compound, case, theory, remark, result
amorphous ZrO2, "Se on Zr's site, mean over sites", HSE06, this method missed its lab check; a learned potential made the glass, "vertical charge transition level above the VBM, charge +2 to +1 4.26 eV; vertical charge transition level below the CBM, charge +2 to +1 0.97 eV; vertical charge transition level above the VBM, charge +1 to +2 -0.19 eV; vertical charge transition level below the CBM, charge +1 to +2 5.38 eV; vertical charge transition level above the VBM, charge +1 to 0 2.44 eV; vertical charge transition level below the CBM, charge +1 to 0 2.77 eV"
amorphous Hf₁₂.₅Al₂₅O₆₂.₅, "point defect Si_O, mean over sites", HSE06, this method missed its lab check; a learned potential made the glass; only 2 of 6 sites gave a value, "vertical charge transition level above the VBM, charge +2 to +1 5.36 eV; vertical charge transition level below the CBM, charge +2 to +1 0.16 eV"
amorphous La₂₀Al₂₀O₆₀, "point defect Ti_Al, mean over sites", HSE06, this method missed its lab check; a learned potential made the glass; only 1 of 6 sites gave a value, "vertical charge transition level above the VBM, charge 0 to -1 5.63 eV; vertical charge transition level below the CBM, charge 0 to -1 -0.31 eV"
amorphous Al₂₅Si₁₂.₅O₆₂.₅, "point defect H_O, mean over sites", HSE06, this method missed its lab check; a learned potential made the glass; HSE06 spreads holes too much in silica; only 2 of 6 sites gave a value, "vertical charge transition level above the VBM, charge -1 to 0 1.22 eV; vertical charge transition level below the CBM, charge -1 to 0 4.52 eV"
amorphous Hf₃₃.₃₃O₆₆.₆₇, "point defect Cr_Hf, mean over sites", HSE06, this method missed its lab check; a learned potential made the glass; often inside a band, "vertical charge transition level above the VBM, charge 0 to +1 0.15 eV; vertical charge transition level below the CBM, charge 0 to +1 5.46 eV"
amorphous La2Si2O7, "Y on La's site, mean over sites", HSE06, this method missed its lab check; a learned potential made the glass; only 2 of 6 sites gave a value, "vertical charge transition level above the VBM, charge +1 to 0 2.52 eV; vertical charge transition level below the CBM, charge +1 to 0 3.53 eV; vertical charge transition level above the VBM, charge -1 to 0 4.39 eV; vertical charge transition level below the CBM, charge -1 to 0 1.64 eV"
amorphous WO3, "Co on W's site, mean over sites", HSE06, this method missed its lab check; a learned potential made the glass, "vertical charge transition level above the VBM, charge 0 to -1 3.56 eV; vertical charge transition level below the CBM, charge 0 to -1 0.20 eV; vertical charge transition level above the VBM, charge -1 to 0 0.68 eV; vertical charge transition level below the CBM, charge -1 to 0 3.09 eV; vertical charge transition level above the VBM, charge -3 to -2 0.86 eV; vertical charge transition level below the CBM, charge -3 to -2 2.95 eV"
amorphous La2Hf2O7, "interstitial N, mean over sites", HSE06, this method missed its lab check; a learned potential made the glass, "vertical charge transition level above the VBM, charge -1 to 0 0.88 eV; vertical charge transition level below the CBM, charge -1 to 0 4.45 eV; vertical charge transition level above the VBM, charge -2 to -1 0.75 eV; vertical charge transition level below the CBM, charge -2 to -1 4.58 eV; vertical charge transition level above the VBM, charge -2 to -3 3.93 eV; vertical charge transition level below the CBM, charge -2 to -3 1.40 eV"